Simulation summary

Crystal & Space group & System & Theory & Result \\
\hline
β-trisilicon tetranitride & - & O–vacancy complex (ON–VN), -1 charge state, S = 1/2, on a 3-fold coordinated N site (mean N–Si distance 1.73 Å) and a 3-fold one (mean N–Si distance 1.74 Å), near-Cs symmetry & r2SCAN on HSE06 geometries & net spin on all the N atoms 0.24 electrons; net spin on all the O atoms 0.03 electrons; net spin on all the Si atoms 0.73 electrons \\
monoclinic ZrO2 & P21/c & N on O's site next to a vacancy of O, charge 0, spin 1/2, on the O site with 4 Zr at a mean 2.21 Å and the O site with 3 Zr at a mean 2.09 Å, about C1 symmetry & r2SCAN on HSE06 geometries & net spin on all the N atoms 0.05 electrons; net spin on all the O atoms 0.26 electrons; net spin on all the Zr atoms 0.69 electrons \\
wurtzite zinc monoxide & #186 & N–vacancy complex (NO–VZn), +1 charge state, S = 1, near-C1 symmetry & DD-PBE0 on HSE06 geometries & net spin on all the N atoms 0.86 electrons; net spin on all the O atoms 0.96 electrons; net spin on all the Zn atoms 0.17 electrons \\
ZrSiO4 & I41/amd & N on O's site, charge 0, spin 1/2, about Cs symmetry & r2SCAN on HSE06 geometries & net spin on all the N atoms 0.85 electrons; net spin on all the O atoms 0.16 electrons; net spin on all the Si atoms 0.01 electrons; net spin on all the Zr atoms -0.02 electrons \\